## Co₂Ti₃V(PO₄)₆ (R3)
r2SCAN+U results
ΔH_f: -2.6 eV/atom

## Zn₂TeS (P4̄m2)
r2SCAN+rVV10 results
density: 5.13 g cm⁻³
formation energy ΔE_cp relative to the most competing phases: 66 meV/atom
cohesive energy per atom: 2.92 eV/atom

## SnMo3SiN5 (P-1)
r2SCAN+rVV10 results
ΔH_f: -0.7 eV/atom

## WMo₂N₃ (P6₃/mcm)
r2SCAN results
ΔH_f: -0.4 eV/atom